DFT results

We ran PET-MAD, anharmonic (SCPH) (on a structure that the potential relaxed and DFT didn't) on CsAlCl4 (Pnma) (temperature: 300) and found that its lowest static frequency in the superlattice at 300 K by SCPH in a learned potential is 9 cm⁻¹, its static frequency of the softest mode that doubles the cell at 300 K by SCPH in a learned potential is 9 cm⁻¹, its anharmonicity σ at 300 K by SCPH in a learned potential is 0.35, its vibrational free energy at 300 K by SCPH in a learned potential is -46.4 meV per atom and its temperature from which it is stable by SCPH in a learned potential is 0.0 K.
We ran PET-OMAD, anharmonic (SCPH) (on a structure that the potential relaxed and DFT didn't) on AgBiS2 (Fd-3m) (temperature: 300) and found that its lowest static frequency in the superlattice at 300 K by SCPH in a learned potential is 27 cm⁻¹, its static frequency of the softest mode that doubles the cell at 300 K by SCPH in a learned potential is 27 cm⁻¹, its anharmonicity σ at 300 K by SCPH in a learned potential is 0.40, its vibrational free energy at 300 K by SCPH in a learned potential is -52.2 meV per atom and its temperature from which it is stable by SCPH in a learned potential is 0.0 K.
When tetragonal TlCa₂Sr (I4̄) (temperature: 300) is calculated with PET-OMAD, anharmonic (SCPH) (on a structure that the potential relaxed and DFT didn't), the lowest static frequency in the superlattice at 300 K by SCPH in a learned potential is 14 cm⁻¹, the static frequency of the softest mode that doubles the cell at 300 K by SCPH in a learned potential is 14 cm⁻¹, the anharmonicity σ at 300 K by SCPH in a learned potential is 0.32, the vibrational free energy at 300 K by SCPH in a learned potential is -69.8 meV per atom and the temperature from which it is stable by SCPH in a learned potential is 0.0 K.
We ran PET-MAD, anharmonic (SCPH) (on a structure that the potential relaxed and DFT didn't) on orthorhombic Cu₂BaO₂ (C222) (temperature: 300) and found that its lowest static frequency in the superlattice at 300 K by SCPH in a learned potential is -10 cm⁻¹, its static frequency of the softest mode that doubles the cell at 300 K by SCPH in a learned potential is -10 cm⁻¹, its static frequency of the lowest optical mode at Γ, if it's polar, at 300 K by SCPH in a learned potential is 35 cm⁻¹, its anharmonicity σ at 300 K by SCPH in a learned potential is 0.27 and its temperature from which it is stable by SCPH in a learned potential is 470 K.
When tetragonal AcCu₂BaO₅ (P4/mmm) (temperature: 300) is calculated with PET-OMat, anharmonic (SCPH), on a structure that the potential relaxed and DFT didn't, the lowest static frequency in the superlattice at 300 K by SCPH in a learned potential is -21 cm⁻¹, the static frequency of the softest mode that doubles the cell at 300 K by SCPH in a learned potential is -21 cm⁻¹, the anharmonicity σ at 300 K by SCPH in a learned potential is 0.28 and the temperature from which it is stable by SCPH in a learned potential is 400 K.